Calculated properties

[r²SCAN] alpha-quartz SiO2 (P3221), C on O's site next to interstitial F, charge +1, C1 symmetry, local vibrational mode: the 2nd highest of 2, an asymmetric Si-C-Si stretch, in a phonon gap (remark: its lab check passed, but had no case like this): ω_harm = 958 cm-1, harmonic wavenumber ν̃ with the defect's carbon-12 atom replaced by carbon-13 = 929 cm-1
[r²SCAN] diamond cubic Si (Fd-3m, No. 227), substitutional N next to O at an interstitial site (N_Si–Oᵢ), charge -1, C1 symmetry, local vibrational mode: the 4th highest of 4: ω_harm = 632 cm-1, harmonic frequency ω with the defect oxygen atom labeled as ¹⁸O instead of ¹⁶O = 628 cm-1, harmonic LVM frequency (defect nitrogen as ¹⁵N instead of ¹⁴N) = 631 cm-1
[r2SCAN+rVV10] otherwise H-covered Ge(110), band of the Ge-H stretch of GeH bonded to three Ge (2 modes per cell) at the reacting site after the step AsH3(g) → AsH2* + H* (at two bonded surface atoms (bare Ge and bare Ge)), 1.4 nm² cell (remark: the product may have lower forms): intensity-weighted centroid of the harmonic frequencies = 2044 cm-1, 0→1 transition wavenumber (Morse oscillator estimate) = 1962 cm-1, harmonic frequency with H replaced by D = 1455 cm-1
[r2SCAN+rVV10] hydroxylated (-111) surface of monoclinic HfO₂ with 2.3 terminal OH/nm² and 2.3 bridging OH/nm², band of the torsion of OH bonded to Hf (mixed with the Hf-O stretch of OH bonded to Hf; one mode per cell) at the reacting site before the step O-H* + SiMe2(NMe2)2 → O-SiMe2(NMe2)* + HNMe2, simulation cell of 1.3 nm² (remark: such values missed their lab check in r2SCAN+rVV10): harmonic vibrational wavenumber ν̃ = 533 cm-1
[r²SCAN] anatase TiO₂, F dopant on an O site next to H at an interstitial site (F_O–Hᵢ), charge +2, C1 but nearly Cs symmetry, local vibrational mode: the highest of 2, mainly a stretch of O-H (remark: the defect's name may not fit its relaxed structure): ω_harm = 3572 cm-1, harmonic vibrational frequency of the deuterated defect (H → D) = 2598 cm-1, harmonic vibrational frequency with ¹⁸O substituted for ¹⁶O at an O site 0.98 Å from the defect H atom = 3561 cm-1
[ωB97X-D3(BJ)] gaseous AlFI2⁺, doublet, cation of: fluorodiiodoaluminium: harm. freq. (mode 1/6, ascending) = 98 cm-1, harm. freq. (mode 2/6, ascending) = 122 cm-1, harm. freq. (mode 3/6, ascending) = 160 cm-1, harm. freq. (mode 4/6, ascending) = 315 cm-1, harm. freq. (mode 5/6, ascending) = 326 cm-1, harm. freq. (mode 6/6, ascending) = 962 cm-1
[rev-vdW-DF2] β-Si₃N₄(0001) covered with NH₂ (6.0 nm⁻²) and NH (6.0 nm⁻²), band of the Si-N stretch of NH2 bonded to Si (mixed with the motion of the slab's own bonds; 2 modes per cell) at the reacting site before the step N-H* + Hf(MeCp)2Me(OMe) → N-Hf(MeCp)2(OMe)* + CH4, simulation cell of 1.5 nm² (remark: such values missed their lab check in r2SCAN+rVV10): intensity-weighted centroid of the harmonic frequencies = 811 cm-1
[RPBE at r2SCAN's lattice] alpha-Al2O3 (R-3c), C on O's site next to a vacancy of O, charge 0, C1 symmetry, local vibrational mode: the 2nd highest of 2, mainly a stretch of Al-C (remark: its lab check passed, but had no case like this; may lie within the host's longitudinal optical band): ω_harm = 886 cm-1
[rev-vdW-DF2] hydroxylated (111) surface of bixbyite In₂O₃ with a bridging OH density of 3.4 nm⁻², band of the symmetric Hf-Cl stretch of Cl bonded to Hf (one mode per cell) at the reacting site after the step O-H* + HfCl4 → O-HfCl3* + HCl, simulation cell of 1.8 nm² (remark: such values missed their lab check in r2SCAN+rVV10; noisy force constants; the product may have lower forms; less sure, as it couples to atoms that were held): harmonic vibrational wavenumber ν̃ = 323 cm-1
[ωB97X-D3(BJ)] gaseous RhHCl⁻, triplet, anion of: chlorohydridorhodium: harm. freq. (mode 1/4, ascending) = 255 cm-1, harm. freq. (mode 2/4, ascending) = 259 cm-1, harm. freq. (mode 3/4, ascending) = 267 cm-1, harm. freq. (mode 4/4, ascending) = 1697 cm-1
[r²SCAN] 4H-SiC (P6₃mc, No. 186), vanadium dopant on a Si site next to the C self-interstitial, 4H polytype, charge -1, C3v symmetry, local vibrational mode: the only one, an asymmetric C-C-V stretch: ω_harm = 1562 cm-1, harmonic wavenumber ν̃ with the defect's carbon-12 atom replaced by carbon-13 = 1519 cm-1, harmonic frequency with one ¹²C atom 1.38 Å from the defect's C replaced by ¹³C = 1546 cm-1